crystal & case & theory & remark & Bader charge of Hf (ground state) [e] & Bader charge of Hf (with the core hole, counting its charge) [e] \\
\hline
bare monoclinic HfO2(-111) & surface Hf atom (bonded to 5 O, and to 2 F of the adsorbate; 1.3 Å below the adsorbate-free surface's top heavy atom) beside reacted ClF3 (split into ClF (on O) and 2 × F (on Hf)), coverage 0.76 per nm² & r2SCAN on r2SCAN+rVV10 geometries & other products may be lower & 2.68 & 2.85 \\